DFT results

clean TiN(100) surface, reaction RuO4 → RuO3* + O* at a full inhibitor layer of acetylacetone (enol) (bound by Hacac → C5H7O2* + ½ H2; 3.4 per nm²), lateral cell area: 1.78 nm² by rev-vdW-DF2//r²SCAN+rVV10 (remark: not checked against measurements; from a constrained structure, not a true saddle; the top may be a constrained point on the way into the layer) -> apparent activation energy relative to the separated reactants -0.27 eV, change in transition-state energy on inhibition, inhibited minus uninhibited, most favourable site on each surface 5.34 eV
H/Si₀.₅Ge₀.₅(100)-(2×1) (two H per dimer, one on each atom), reaction Ge-H* + Ge2H6 → Ge-GeH3* + GeH4, at a gas pressure of 10 Pa, in a 1.22 nm² simulation cell by transition-state theory on rev-vdW-DF2//r²SCAN+rVV10 (remark: this method missed its lab check on sticking probabilities; one random arrangement of the alloy; with estimated vibrations) -> log10 of the rate constant from the adsorbed state in s⁻¹ at 250 °C -6.2
non-crystalline Al₂O₃ with 7.2 surface OH groups per square nanometer, reaction EtI → I* + C2H5* (EtI = iodoethane), at a gas pressure of 10 Pa, in a 1.11 nm² simulation cell by transition-state theory on ωB97M-V//r²SCAN+rVV10 (remark: r2SCAN+rVV10 missed its lab check on sticking probabilities; one patch of a glass that a learned potential made; other bonds change too; the slab has a lower form; with estimated vibrations) -> log10 of the rate constant from the adsorbed state in s⁻¹ at 250 °C -2.3
Br-passivated 2×1 Si(100) surface with each dimer atom capped by a single Br, one impact of a neutral 15 eV Ar atom, incident along the normal, aimed at a point 0.1 Å from the highest atom, which is Br, on a line that passes 0.10 Å from Br 2.1 Å above the top and 0.70 Å from Si at the top, slab at 0 K by r²SCAN molecular dynamics (remark: one trajectory, not a mean) -> final kinetic energy of the remaining atoms after 566 fs 4.02 eV, ΔE_pot at end of run (566 fs) 4.86 eV, E_diss (damping into the surrounding solid, end of the 566 fs run) 3.44 eV
glassy InGaZnO₄, Ga atom (bonded to 4 O; 3.22 Å from the defect) at an O vacancy holding one H (charge -1; as H on metal; the missing O was bonded to 1 Ga and 2 Zn; nearest metals Ga at 1.7 Å, Zn at 1.9 Å, Zn at 2.1 Å, Ga at 3.2 Å and Ga at 3.6 Å) by DFT (r2SCAN) (remark: such values missed their lab check; a learned potential made the glass; it may ionize in a larger cell; metals trap two of the electrons, and in HSE06 such forms are almost never as stable as charge +1) -> C_Q(⁷¹Ga) -28.3 MHz, quadrupole asymmetry parameter η 0.29
bare Ru(0001) surface, reaction HfI4 → HfI3* + I* at a full inhibitor layer of acetylacetone (enol) (bound by Hacac → C5H7O2* + ½ H2; 2.5 per nm²), less one molecule per cell,, lateral cell area: 1.57 nm² by r²SCAN+rVV10 (remark: not checked against measurements; from a constrained structure, not a true saddle; the inhibitors move aside, over an unknown barrier) -> apparent activation energy relative to the separated reactants -3.90 eV, change in transition-state energy on inhibition, inhibited minus uninhibited, most favourable site on each surface 1.67 eV
one Mg atom on a perfect, vacancy-free 1H-MoTe₂ ML sheet (freestanding) by rev-vdW-DF2 on r²SCAN+rVV10 geometries (remark: the same calculation in r2SCAN+rVV10 missed its lab check) -> binding strength at the deepest site, measured from the isolated atom (positive if bound) 0.28 eV, ΔE_TS for atom permeation, referenced to the gas-phase atom 2.14 eV
gas-phase abstraction pathway from InF₃ + SiCl₃ to InF₂ + SiCl₃F by ωB97X-D3(BJ) -> q_In (Hirshfeld, product 1) 0.71 e, distance between the newly bonded Si and F atoms in the second product 1.58 angstrom, Mayer bond order between the newly bonded Si and F atoms in the second product 1.18, Hirshfeld charge on Si in the second product 0.42 e
pristine Pd(111), Mo atom (in ClMoO2; bonded to 2 O and Cl, and to 2 Pd of the surface) of the adsorbed product of the step MoO2Cl2 → MoO2Cl* + Cl*, adsorption density 0.95 nm⁻² by PBEsol ΔSCF on r²SCAN+rVV10 geometries (remark: not checked against measurements; the product may have lower forms; less sure for a transition metal in a compound) -> Mo 3d5/2 core-level shift (CLS) referenced to Mo with 2 O and 2 Cl neighbors in the free MoO₂Cl₂ molecule, with the adsorbate-free substrate's work function added -4.18 eV
CoSi2, (335) surface, fluorite structure, unreconstructed, terrace ending in a whole Si-Co-Si layer, vicinal to (111), lowest-energy edge termination in PBEsol at midway chemical potentials, whose least coordinated atom is Si with 5 neighbours, with 1 more Si atom per period than the crystal and its terraces would have by DFT-PBEsol (remark: not checked against measurements) -> electron work function 4.9 eV
gas-phase DEA reaction ClF₅ + e⁻ → ClF₄⁻ + F by CCSD(T)//ωB97X-D3(BJ) (remark: not checked against measurements) -> thermodynamic threshold energy at 0 K -3.70 eV
amorphous Ga-Zn mixed oxide with a molar Ga-to-Zn ratio of 1:1, Ga atom (neighbours O at 1.83, 1.91, 1.92 and 1.95 Å; nearest metal Zn at 2.78 Å; 1.81 Å from the defect) at an O vacancy (charge +1; the missing O was bonded to 2 Ga and 2 Zn; nearest metals Ga at 1.8 Å, Ga at 1.8 Å, Zn at 2.3 Å, Zn at 2.4 Å and Zn at 3.5 Å) by HSE06 on r²SCAN geometries (remark: a learned potential made the glass; this form is never the stable one in HSE06) -> integrated s spin density within the atom's PAW sphere 0.009 electrons, n_p↑ − n_p↓ within the atomic PAW sphere 0.011 electrons, d contribution to the atomic spin moment inside the PAW sphere 0.008 electrons
formation of SiCl₃* and iPr-amd* from SiCl₃N(C(CH₃)(NCH(CH₃)₂))(CH(CH₃)₂)* on the NiSi(111) surface terminated by Ni and Si atoms, iPr-amd: N,N'-diisopropylacetamidinate by harmonic transition-state theory on RPBE//rev-vdW-DF2 (remark: a lower, chelated state may have been missed; only an estimate, as no saddle converged; the reactant is unbound in this method, so this means little) -> log10(k_1/s⁻¹), forward step, T = 200 °C -2.7, log10(k_1/s⁻¹), forward step, T = 300 °C 0.1, log10(k_1/s⁻¹), forward step, T = 400 °C 2.0
a stack of MoS2, WS2 and WS2 (bottom to top) in AbA CaC BcB stacking, sites lettered from the bottom, anions in capitals, strained to a common lattice by rev-vdW-DF2 with spin-orbit coupling (remark: not checked against measurements) -> vacuum-aligned VBM at Γ (upper-side vacuum) -5.380 eV, VBM weight on layer 1 from the bottom 20 %, VBM weight on layer 2 from the bottom 61 %, VBM weight on layer 3 from the bottom 19 %, CBM at 0.53 of Γ→K vs. vacuum (top surface) -4.322 eV, layer-projected weight of the conduction band minimum (CBM) on layer 1 from the bottom 31 %
monoclinic ZrO₂ in #14, O–H complex (Oᵢ–Hᵢ), C1-symmetric defect at the 3-fold O site, q = +1 by HSE06 at r²SCAN's lattice -> bond length r(H–O) in the defect centre 0.971 angstrom, H...O separation between the hydrogen of the defect and the closest acceptor it points towards 1.895 angstrom, d(O–O) at the defect 1.452 angstrom
methylated amorphous SiO₂ as a model for SiOCH, with 2.8 Si–CH₃ nm⁻² and 1.4 OH nm⁻², TiI4 adsorbed, lateral cell area: 1.45 nm² by r²SCAN+rVV10 (remark: one patch of a glass that a learned potential made; the slab may have a lower form) -> shortest I–H distance between the molecule and the surface (I in the molecule, H in the surface) 2.91 angstrom, Bader net charge of the adsorbate 0.06 e
surface reaction CH₃C(O)CHCHCHCH(ads) + O(ads) → CH₂C(O)CHCHCHCH(ads) + OH(ads) on Ir(211) by r²SCAN+rVV10//rev-vdW-DF2 (remark: the same calculation in rev-vdW-DF2 missed its lab check; the barrier may be too low, as DFT didn't follow the whole path) -> transition-state energy relative to the separately adsorbed reactants 1.19 eV
Pd₂N in #58 by RPBE//rev-vdW-DF2 (remark: not checked against measurements; counts from a falsely ferromagnetic state of an element; has imaginary modes) -> heat of formation at 298 K from solid palladium and N₂ gas at 1 bar, with harmonic phonons 0.727 eV/atom
Nb in place of Ga at the 180° domain wall on (21-30) in wurtzite GaN, an IDB* with a kink every 2½ cells, whose step moves those kinks, charge +2, one defect per 87 Å² of wall by r²SCAN+rVV10 (remark: not checked against measurements; uncorrected for its images' field, which can attract the wall) -> E_a for the wall step through the defect, easier direction 0.683 eV, activation energy for the domain wall to step through the defect (harder direction) 0.686 eV, overall activation energy for the domain wall to cross the defect, easier direction 1.340 eV, overall DW propagation barrier across the defect site (harder direction) 1.340 eV
AlAs in F-43m, 90° Shockley partial, Burgers vector 1/6⟨112⟩, line along ⟨110⟩, glide plane (111), core structure: glide set, with the double-period reconstruction, dipole array with cores 20 Å apart by dielectric-dependent r²SCAN hybrid on r²SCAN geometries (remark: the same calculation in HSE06 missed its lab check) -> energy of the highest occupied state above the bulk valence band maximum, taken over both cores, for a bulk band gap of 2.35 eV 0.82 eV, lowest unoccupied level relative to the bulk VBM (over both cores, bulk band gap 2.35 eV) 1.85 eV
4H-SiC(0001) covered with H, reaction CH3(g) + H* → CH4(g) (abstraction by a radical) at a surface Si atom, 0.98 nm² slab cell by transition-state theory on ωB97M-V//r²SCAN+rVV10 (remark: r2SCAN+rVV10 missed its lab check on barriers) -> common logarithm of the barrier-crossing frequency per free site, in s⁻¹, from the gas at 1 Torr and 1100 °C 3.6, common logarithm of the barrier-crossing frequency per free site, in s⁻¹, from the gas at 1 Torr and 1350 °C 3.9, common logarithm of the barrier-crossing frequency per free site, in s⁻¹, from the gas at 1 Torr and 1600 °C 4.1
monoclinic HfO₂ in #14, Ru replacing Hf (Ru(Hf)), charge -3, spin 1/2, about C1 symmetry, nucleus: O with 3 Hf at 2.02 to 2.12 Å, 2.99 Å from the atom with the most spin by hybrid DFT (HSE06) (remark: this charge is never the stable one) -> principal component of A(¹⁷O) with the smallest absolute value -8.28 MHz, principal component of A(¹⁷O) with the second-largest magnitude -8.48 MHz, oxygen-17 hyperfine interaction tensor eigenvalue farthest from zero -18.1 MHz, core contribution to the ¹⁷O Fermi contact term 2.29 MHz
SrHfO₃ in the perovskite structure with 1 Mg and 2 La substituting for Hf and Sr, respectively, per 8 f.u., stress-free P1 structure, lowest-energy arrangement identified by DFT-PBEsol (remark: not checked against measurements) -> theoretical E_gap 4.0 eV
N vacancy near the interface of pseudomorphic Al₀.₂₅Ga₀.₇₅N on GaN(0001), 6.2-Å depth in GaN relative to interface 2, (0001̄) (N-polar) GaN face adjoining Al₀.₂₅Ga₀.₇₅N, bonded to 4 Ga atoms by hybrid DFT (HSE06) (remark: one site in one model; a metastable level; this method missed its lab check) -> +3/+2 trap level above the GaN valence band edge 0.49 eV, (+3/+2) charge transition level below the CBM of GaN 2.72 eV, +3/+2 trap level above the Al₀.₂₅Ga₀.₇₅N valence band edge 0.65 eV, (+3/+2) charge transition level below the CBM of Al₀.₂₅Ga₀.₇₅N 3.06 eV, +2/+1 trap level above the GaN valence band edge 0.40 eV, (+2/+1) charge transition level below the CBM of GaN 2.81 eV
amorphous In-Ga-Zn-O (In:Ga:Zn = 2:3:1), O atom (bonded to 2 In and 1 Ga; 2.00 Å from the defect) at an O vacancy holding two H (charge +2; as one H on metal and a hydroxyl; the missing O was bonded to 2 In, 1 Ga and 1 Zn; nearest metals Ga at 1.8 Å, In at 2.2 Å, Zn at 2.5 Å, In at 2.5 Å and In at 3.6 Å) by DFT (r2SCAN) (remark: not checked against measurements; a learned potential made the glass; without the cell's charged background, about 0.2 eV higher per unit of positive charge; with the core hole its sign may differ) -> initial-state oxygen 1s core-electron binding energy minus its mean value in the film without defects 0.32 eV, initial-state O 1s core-level binding energy shift relative to the same atom in the defect-free structure 0.22 eV
gaseous WF4 by PBE0-D3(BJ) -> dipole moment μ 0.00 D, E(HOMO) -7.31 eV, theoretical HOMO-LUMO gap (E_LUMO − E_HOMO) 3.95 eV, zero-point energy, E_ZPE 23.1 kJ/mol, S⦵ at 298 K 331 J/(mol K)
β-Si3N4(0001) with 6.0 NH2 and 6.0 NH per nm², band of the twist of NH2 bonded to Hf and Si (mixed with the rock of NH2 bonded to Hf and Si; 2 modes per cell) at the reacting site after the step N-H* + Hf(OMe)4 → N-Hf(OMe)3* + MeOH, 1.5 nm² cell by r²SCAN+rVV10 (remark: the product may have lower forms) -> share of the assigned vibration in the band 67 %
ZnO (wurtzite), (0001) film, -3% epitaxial strain by DFT (LDA) (remark: not checked against measurements) -> a lattice parameter 3.092 angstrom, unit-cell edge c 5.309 angstrom
Cu in Fm-3m, Au on Cu's site at the extrinsic stacking fault on (111) by RPBE on r²SCAN geometries (remark: not checked against measurements) -> ΔE_seg (site adjacent to the fault plane, nearest position, negative = segregation favored) -0.005 eV, E_seg at the most stable site near the fault, negative for binding -0.007 eV
Al₃Ti in #139, unsupported Ø 0.61 nm nanowire with [110] axial orientation, made, D022 structure, 10 atoms per repeat, as Al7Ti3 by PBEsol on rescaled r²SCAN geometries -> maximum magnetic moment per atomic site 1.00 μB, min. on-site moment μ_min (negative if antiparallel to μ_max) 0.00 μB, sum of local magnetic moments per 10-atom cell 2.43 μB
HfO₂:Fe (6.25 cat%) in the monoclinic P21/c phase with compensating V_O on 1.56% of sites, relaxed lattice parameters and positions (zero stress), one Hf₃₀Fe₂O₆₃ SQS, no configurational averaging by DFT (r2SCAN) (remark: not checked against measurements) -> mean electronic dielectric constant 4.63
an O vacancy holding one H in amorphous In-Ga-Zn oxide (In:Ga:Zn = 5:1:6), mean over 7 sites with 2 In + 2 Zn around the site by hybrid DFT (HSE06) (remark: a learned potential made the glass; not checked against measurements; in r2SCAN it would probably ionise first at some sites) -> lowest elementary-step barrier for H leaving a metal to become a hydroxyl, charge +1 0.92 eV